DFT results

Q: What does DD-RSH-CAM give for a Cr(Al) center in ordered In₀.₅Al₀.₅P (P4̄m2, tetragonal)?
A: The distance from the Cr atom to its nearest neighbour, P (charge 0) is 2.41 Å, the displacement of the Cr atom from the lattice site (charge 0) is 0.15 Å, the distance from the Cr atom to its nearest neighbour, P (charge -1) is 2.47 Å and the displacement of the Cr atom from the lattice site (charge -1) is 0.01 Å.